Calculated properties

HSE06 gives In2MgTe4 (No. 87) a calculated band gap E_g of 1.6 eV.

LDA predicts that ordered MoS0.5Te1.5 (No. 164) (remark: doubtful: it includes the strain energy of another functional's geometry) has an E_form of -0.4 eV/atom.

PET-MAD-S 1.6 (machine-learned potential) predicts that Ga4MnRe3Si4 (No. 107) has a frequency of the lowest Γ-point optical mode (negative values denote imaginary frequencies) of 102.8 cm^-1.

LDA predicts that HfPt2Se5Te (Cm) has a directional harmonic mean hole mass ⟨1/m_h*⟩⁻¹ of 0.673 m_0.

PBEsol+DMFT predicts that Mo3Rh (No. 223) (constrained to the Nb3Rh lattice) has a calculated band gap E_g of 0.0 eV.

HSE06 gives ordered Hf0.5Zr1.5In (No. 164) a DOS near E_F (about ±0.4 eV) of 0.766 states/eV per atom, a Voigt–Reuss–Hill shear modulus of 52.60 GPa, an aggregate Young's modulus Y (VRH) of 135.6 GPa, a frequency of the highest optical mode at Γ in the computed cell of 211.5 cm^-1, an energy relative to the composition-weighted average of Zr2In and Hf2In in their P63/mmc forms of -0.918 meV/atom and a ν_VRH of 0.289.

r²SCAN+SOC gives RhSiY (No. 129) a calculated band gap E_g of 0.0 eV.

HSE06 predicts that LuNbO4 (P2/c) has a calculated band gap E_g of 5.0 eV.